crystal & symmetry & system & method & remark & result \\
\hline
CuLiMn2O4 & P-1 & - & GGA-PBE & - & maximum atom-resolved spin moment 3.656 Bohr magnetons \\
marcasite-type P2Ru & - & biaxial ε_∥ = -1.5%, (100) plane & GGA-PBEsol & without LO-TO splitting & highest-frequency Γ mode without LO–TO splitting 523 cm⁻¹ \\
BaGa5 & P6/mmm & - & r2SCAN meta-GGA & without LO-TO splitting & highest-frequency Γ mode without LO–TO splitting 169 cm⁻¹ \\
AlBiO6Sc2 & P-6m2 & - & GGA-PBEsol & - & m_e* 0.68 mₑ \\